Y2ZrZn3 (space group P-3m1), (10-10) surface, 12.6 Å film | r²SCAN+SOC | vacuum work function: 3.11 eV